We ran MACE-MPA-0 (machine-learned potential) on a neutral Cu vacancy (site 3 of 3) in Ti5Cu3Al2 [P3m1] (40-atom cell, from the pure elements) and found that its ΔEf is 1.24 eV.
When a freestanding sheet of BiSbTe3 [R3m, #160] (2L) is calculated with LDA, the E_vac − E_VBM is 5.16 eV.
We ran PBEsol on Ni4Mg3Ca3O12 [Cmmm, #65] and found that its DOS within ~0.4 eV of EF is 0.378 states/eV per atom, its spin polarisation near the Fermi level is 9.47 % and its maximum atom-resolved spin moment is 0.647 Bohr magnetons.
We ran vdW-DF-cx on the (110) Heusler AlFe2Mn surface (film 6.0 angstroms in thickness) (remark: not the ground state) and found that its work function is 4.69 eV.
We ran HSE03 on the point defect N_{O} (3-fold site) in a sheet of MnTeMoO6 (sublattice concentration 1/24) (remark: not the ground state; doubtful) and found that its E_vac − E_VBM is 6.67 eV.
When MnFe2GeN [I4/mcm, #140] is calculated with vdW-DF2 (remark: not the ground state), the magnetization M is 0.17 μ_B/atom.
When AlGa5InSb7 [Cm, #8] is calculated with r²SCAN, the unit cell dimension a is 7.591 angstrom, the lattice parameter b is 4.387 angstrom and the c is 25.20 angstrom.
When P substituting for C (next to 6 Ti) in Ti3NbC2N2 [R3m] (1 in 8) is calculated with SevenNet-l3i5 (machine-learned potential), the substitution energy is 0.45 eV.
We ran v2-sregTM on the (110) surface of Hf5CoZn4 [P4/mmm] (6.8 Å film) and found that its DOS within ~0.2 eV of EF is 0.952 states/eV per atom.
We ran PBEsol on the point defect B_{C} in AuMnY2C [P4/mmm, #123] (sublattice concentration 1/6) and found that its substitution energy is 1.28 eV.
We ran HSE06 on the (001) surface of Cs2TlVSe4 [I-42m] (11.5 Å film) and found that its theoretical minimum direct band gap is 1.667 eV.
When Cs substituting for Ba (site 1 of 2) in BaTiO3 [C2221] (1 in 6) is calculated with HSE06, the theoretical largest gap near EF is 1.505 eV, the theoretical energy separation between the highest filled and lowest empty states is 1.436 eV, the net spin magnetisation per cell is 1 Bohr magnetons and the maximum atom-resolved spin moment is 0.676 Bohr magnetons. Experiment gives BaTiO3 (P4mm) a band gap of 3.3 eV (n-type).